First-principles data

With r2SCAN molecular dynamics, we obtain for the recoil ejection of Si(OH) from the surface of Si0.5Ge0.5(100), with OH on each dimer's Si and H on its Ge, on alternate sides of the row (kick along the outward normal to the group Si(OH) as a whole, which has 3 Si-Ge bonds to the surface and whose Si lies 2.10 Å below the highest atom, 1.22 nm² cell at 0 K, one trajectory after a recoil of 7.605 eV) a rise of the Si(OH) (at 10.3 fs) of 0.57 Å, a rise of the Si(OH) (at 19.3 fs) of 1.01 Å, a rise of the Si(OH) (at 32.8 fs) of 1.54 Å, a rise of the Si(OH) (at 47.8 fs) of 2.03 Å, a rise of the Si(OH) (at 64.3 fs) of 2.52 Å and a rise of the Si(OH) (at 83.8 fs) of 3.02 Å.